First-principles data

Within r2SCAN+rVV10, the SrBi2Ta2O9 (100) [Cmc21]/AgCuS (010) [Cmcm] interface is found to have an ideal work of separation (W_sep) of 0.818 J m⁻², a minimum distance across the interface d_min of 2.04 angstrom and an interfacial dipole of 0.245 eV.
the SnO2 (110) [P42/mnm]/MgSe2 (100) [Pa-3] interface was studied in r2SCAN+rVV10, where its ideal work of separation (W_sep) equals 1.33 J m⁻², its minimum distance across the interface d_min equals 2.01 angstrom and its interfacial dipole equals 0.422 eV.
Within r2SCAN+rVV10, Fm-3m Pd(100) on Fm-3m NbC(100) is found to have an ideal work of separation (W_sep) of 3.26 J m⁻², a minimum distance across the interface d_min of 2.11 angstrom and a contact potential Vc of 1.40 eV.
Within r2SCAN, the Mg–SiGe (100) interface is found to have an interface energy of 0.414 J m⁻².